Simulation summary

With r2SCAN+rVV10, we obtain for the (11-20) surface of GeTe2 [P-3m1] a surface energy per unit area of 0.35 J/m².

Calculations on trigonal Lu2C(10-13) [P-3m1] with r²SCAN yield a surface energy per unit area of 1.55 J/m².

Calculations on the (10-1) surface of SrC2-II [C2/c] with r2SCAN+rVV10 yield a surface energy per unit area of 0.52 J/m².

With r²SCAN, we obtain for the (11-20) surface of Li13InNb14O28 [P-3] a surface energy per unit area of 1.63 J/m².

With r2SCAN+rVV10, we obtain for L12 Ni3Ge(111) a surface energy per unit area of 2.14 J/m².

With r2SCAN+rVV10, we obtain for cubic tin(II) sulfide(201) [P213] a surface energy per unit area of 0.46 J/m².

Calculations on trigonal Mn4ScN5(01-11) [P3m1] with r²SCAN yield a surface energy per unit area of 1.50 J/m².

Calculations on tetragonal BaMg4Si2(301) [P42/mnm] with r²SCAN yield a surface energy per unit area of 0.74 J/m².

With r²SCAN, we obtain for cubic ScHfPt2(111) [Fm-3m] a surface energy per unit area of 1.44 J/m².

With r2SCAN+rVV10, we obtain for the (010) surface of wurtzite-derived Zn2SbN3 [Cmc21] a surface energy per unit area of 0.87 J/m².

With r²SCAN, we obtain for monoclinic KHf2S4(001) [P21/m] a surface energy per unit area of 0.30 J/m².

With r²SCAN, we obtain for tetragonal MoPt5Si(001) [P4/mmm] a surface energy per unit area of 1.55 J/m².

Calculations on trigonal La4Ir9B2(10-10) [P-3m1] with r2SCAN+rVV10 yield a surface energy per unit area of 2.22 J/m².

With r²SCAN, we obtain for hexagonal Ca6RhCu5As6(11-23) [P-62m] a surface energy per unit area of 1.04 J/m².

Calculations on cubic PtCu3Be4(100) [Im-3m] with r²SCAN yield a surface energy per unit area of 2.00 J/m².

Calculations on the (010) surface of Co2NiGe3 [Cmmm] with r²SCAN yield a surface energy per unit area of 1.45 J/m².

Calculations on the (311) surface of normal spinel Mg2SnO4 [Fd-3m] with r²SCAN yield a surface energy per unit area of 1.79 J/m².

With r²SCAN, we obtain for tetragonal HfZr2Si(100) [P42/n] a surface energy per unit area of 1.95 J/m².

With r2SCAN+rVV10, we obtain for tetragonal Ba2O(110) [P4/nmm] a surface energy per unit area of 0.39 J/m².

Calculations on the (10-11) surface of KSnP [P63mc] with r²SCAN (remark: may be polar) yield a surface energy per unit area of 0.57 J/m².

Calculations on orthorhombic CsNaF2(001) [Pnma] with r2SCAN+rVV10 yield a surface energy per unit area of 0.32 J/m².

With r²SCAN, we obtain for hexagonal cobalt monogermanide(11-21) [P-62m] (no spin) a surface energy per unit area of 1.75 J/m².

Calculations on monoclinic niobium(IV) oxide(111) [P21/c] with r²SCAN yield a surface energy per unit area of 1.18 J/m².

With r²SCAN, we obtain for the (210) surface of BiPdTe [P213] a surface energy per unit area of 0.55 J/m².

Calculations on monoclinic Zn10PdO12(20-1) [C2/m] with r²SCAN yield a surface energy per unit area of 1.08 J/m².

With r²SCAN, we obtain for orthorhombic perovskite NaPaO3(001) a surface energy per unit area of 1.08 J/m².

With r²SCAN, we obtain for monoclinic Co2SiP(101) [P21/m] (no spin) a surface energy per unit area of 2.27 J/m².

With r²SCAN, we obtain for hexagonal La3TaS7(10-11) [P63] a surface energy per unit area of 0.54 J/m².

With r2SCAN+rVV10, we obtain for cubic CsPaO3(100) [Pm-3m] a surface energy per unit area of 0.90 J/m².

With r²SCAN, we obtain for tetragonal zinc metaborate(100) [I-4] a surface energy per unit area of 1.31 J/m².

Calculations on tetragonal BFO(111) with r2SCAN+U+rVV10 yield a surface energy per unit area of 1.19 J/m².

Calculations on the (021) surface of Cs12(HF)(SH)6(SeH)4Te [Pm] with r2SCAN+rVV10 yield a surface energy per unit area of 0.27 J/m².